Task: estimate the DFT (r2SCAN) result for the (10-11) face of Ba-Ga compound BaGa3 (space group P63/mmc) (t_film = 7.3 Å).
Answer: surface energy γ 0.6 J m-2

Q: What does DFT (r2SCAN) give for the (010) surface of Y2RhSn (space group P21/m) (7.7 Å film)?
A: The surface energy γ is 1.2 J m-2.

Q: What does DFT-PBEsol give for Nb2Hf3C3N2(001) (space group I4/mmm) (t_film = 11.3 Å)?
A: The surface energy γ is 2.2 J m-2.

Q: What does DFT (r2SCAN) give for Al2Ge2O7(010) (space group P21/c) (t_film = 4.8 Å)?
A: The surface energy γ is 0.7 J m-2.

Q: What does HSE03 give for the (010) face of Rh-Ni compound Rh2Ni (space group Pmmn) (t_film = 9.2 Å) (remark: doubtful: it includes the strain energy of another functional's geometry)?
A: The surface energy γ is 2.1 J m-2.

Q: What does DFT (r2SCAN) give for the (100) face of Zr2Ta2WC5 (zirconium tantalum tungsten carbide) (space group C2/m) (t_film = 4.6 Å)?
A: The surface energy γ is 3.7 J m-2.

Q: What does hybrid DFT (HSE06) give for NiSrSiN(100) (space group P4/nmm) (t_film = 5.6 Å) (remark: doubtful: it includes the strain energy of another functional's geometry)?
A: The surface energy γ is 1.3 J m-2.

Task: estimate the HSE12s result for the (111) face of Sc2Ir6B (scandium iridium boride) (space group Fm-3m) (t_film = 9.2 Å) (remark: doubtful: it includes the strain energy of another functional's geometry).
Answer: surface energy γ 2.8 J m-2

Task: estimate the HISS result for the (100) surface of MoCoNi2Si5 (space group I-4m2) (5.6 Å film) (remark: doubtful: it includes the strain energy of another functional's geometry).
Answer: surface energy γ 2.0 J m-2

Task: estimate the hybrid DFT (HSE06) result for the (110) face of MgNiN (magnesium nickel nitride) (space group P4/mmm) (t_film = 11.0 Å) (remark: doubtful: it includes the strain energy of another functional's geometry).
Answer: surface energy γ 0.8 J m-2

Task: estimate the MACE-MPA-0 (machine-learned potential) result for ordered YSc1.5Ga0.5N3(100) (space group C2/m) (t_film = 6.9 Å).
Answer: surface energy γ 0.8 J m-2

Q: What does DFT-PBEsol give for ordered Hf0.5Zr1.5Pd(110) (space group P4mm) (t_film = 4.7 Å)?
A: The surface energy γ is 1.9 J m-2.

Task: estimate the PET-OMat-S (machine-learned potential) result for the (0001) face of Fe-Co-Ga compound Fe4CoGa2 (space group R-3m) (t_film = 11.6 Å).
Answer: surface energy γ 2.5 J m-2

Task: estimate the DFT-PBEsol result for the (101) face of Fe-Co-Al compound FeCo2Al3 (space group P4/mmm) (t_film = 5.4 Å).
Answer: surface energy γ 2.8 J m-2

Q: What does r2SCAN+SOC give for the (100) face of Ti-Ta compound TiTa8 (space group I4/mmm) (t_film = 9.8 Å) (remark: doubtful: it includes the strain energy of another functional's geometry)?
A: The surface energy γ is 2.7 J m-2.

Task: estimate the hybrid DFT (HSE06) result for the (001) surface of Ta2Nb2Mn (space group I4/mmm) (8.1 Å film) (remark: doubtful: it includes the strain energy of another functional's geometry).
Answer: surface energy γ 3.0 J m-2

Task: estimate the DFT-PBEsol result for the (100) surface of SrCu2AsSb (space group P4/nmm) (8.8 Å film).
Answer: surface energy γ 0.8 J m-2

Task: estimate the HISS result for the (100) surface of In5GaP6 (space group C2) (18.5 Å film) (remark: doubtful: it includes the strain energy of another functional's geometry).
Answer: surface energy γ 0.8 J m-2

Task: estimate the hybrid DFT (HSE06) result for the (110) face of Mg-Mn-Pd compound Mg4MnPd5 (space group P4/mmm) (t_film = 8.5 Å) (remark: not the ground state; doubtful: it includes the strain energy of another functional's geometry).
Answer: surface energy γ 1.2 J m-2

Task: estimate the DFT (r2SCAN) result for the (100) surface of Ti5MoCu2 (space group I4/mmm) (6.7 Å film).
Answer: surface energy γ 2.0 J m-2

Task: estimate the DFT (r2SCAN) result for cadmium cyanamide(10-10) (space group R-3m) (t_film = 4.1 Å).
Answer: surface energy γ 1.0 J m-2

Task: estimate the Stillinger-Weber (force field) result for ordered Cd0.2Zn0.8S(010) (space group Imm2) (t_film = 9.6 Å).
Answer: surface energy γ 1.2 J m-2

Task: estimate the EAM (force field) result for the (100) face of Ta-Pd-Cu compound TaPd2Cu (space group I4/mmm) (t_film = 5.8 Å).
Answer: surface energy γ 1.7 J m-2

Task: estimate the SevenNet-l3i5 (machine-learned potential) result for the (001) face of Mg-Pt-In compound Mg5Pt6In (space group Immm) (t_film = 18.8 Å).
Answer: surface energy γ 1.2 J m-2